Simulation summary

At the HSE06 hybrid DFT level, the wurtzite InSb (10-10) surface (P63mc, #186) (8.1 Å film) shows a valence band maximum below the vacuum level of 4.98 eV. Experimentally, InSb (F-43m) has an ionisation energy of 4.8 eV (photoemission threshold). At the r2SCAN meta-GGA level, CoP (Pnma) shows an E_form of -0.52 eV per atom. In the lab, it shows a formation enthalpy of -125.5 kJ/mol (rhomb, 298 K). At the DFT (PBE) level, Hf (Cmcm, #63) shows an average DOS within approximately ±0.4 eV of the Fermi level of 0.906 states/eV per atom, a Drude ħω_p (rms average over x, y and z) of 4.156 eV and an orientationally averaged ρλ figure of merit of 13.81 10⁻¹⁶ Ω m². According to HSE06@PBE, the ZrHf3O8 (100) surface (Cmmm, #65) (10.3 Å film) has a calculated band-gap energy of 4.59 eV. According to PET-MAD-S 1.6 (machine-learned potential), Y2ClF (R3m, #160) has a bulk modulus K of 53 GPa. At the DFT-LDA level, the B27 TiSi (001) surface (5.0 Å film) shows an E_vac − EF of 4.52 eV. At the DFT (PBE) level, CSi2 (C2/m, #12) shows an average DOS within approximately ±0.4 eV of the Fermi level of 0.179 states/eV per atom. At the DFT-LDA level, the NbWB2 (010) surface (Amm2, #38) (4.8 Å film) shows an average nearest-neighbor distance of 2.025 Å, a vertical distance between the film's topmost and bottommost nuclei of 3.105 Å and a shortest interatomic distance of 1.767 Å. At the DFT-LDA level, a neutral Nb vacancy in Ta2NbC3 (Immm, #71) (30-atom cell, from the pure elements) (remark: doubtful: it includes the strain energy of another functional's geometry) shows an E_f of 4.77 eV. According to DFT (PBEsol), Sb on the Ge site (next to 2 Si and 2 Sn) in SnSi2Ge3 (Cm, #8) (under +2.4% of biaxial strain in the (001) plane, 1 in 15) (remark: doubtful: it includes the strain energy of another functional's geometry) has a ΔE_sub of 0.56 eV. According to DFT-LDA, ScGeSbTe4 (R3m, #160) has a mean atomic volume of 28.4 Å³/atom. According to PBE0@PBE, a sheet of InGaSSe (R3m) (2 layers) has a calculated smallest direct gap of 2.612 eV.